Simulation summary

| Crystal | Space group | Theory | Result |
|---|---|---|---|
| Sr2Pt3InGe4 | P-4m2 | r²SCAN | interband ε2 (0.5 eV) 56; interband ε2 (0.75 eV) 36; interband ε2 (1 eV) 24; interband ε2 (1.25 eV) 16; interband ε2 (1.5 eV) 17; interband ε2 (2 eV) 11 |
| Ba4LaS5 | I4/m | r2SCAN+rVV10 | interband ε2 (3 eV) 0.06; interband ε2 (5 eV) 4.3 |
| Ti5Ga2As | Amm2 | r²SCAN | interband ε2 (3 eV) 12; interband ε2 (5 eV) 9.0 |
| TiPtAuZn | F-43m | r²SCAN | interband ε2 (0.5 eV) 85; interband ε2 (0.75 eV) 51; interband ε2 (1 eV) 24; interband ε2 (1.25 eV) 18; interband ε2 (1.5 eV) 18; interband ε2 (2 eV) 13 |
| Zr5TiIn4 | P4/mmm | r²SCAN | interband ε2 (3 eV) 16; interband ε2 (5 eV) 10 |
| VMnRuZn | F-43m | r²SCAN | interband ε2 (0.5 eV) 58; interband ε2 (0.75 eV) 42; interband ε2 (1 eV) 39; interband ε2 (1.25 eV) 33; interband ε2 (1.5 eV) 22; interband ε2 (2 eV) 22 |
| La2Ag4Zn3In | P-4m2 | r²SCAN | interband ε2 (3 eV) 7.4; interband ε2 (5 eV) 5.4 |
| SrRh2Si2 | Fddd | r²SCAN | interband ε2 (0.5 eV) 53; interband ε2 (0.75 eV) 37; interband ε2 (1 eV) 31; interband ε2 (1.25 eV) 23; interband ε2 (1.5 eV) 13; interband ε2 (2 eV) 8.1 |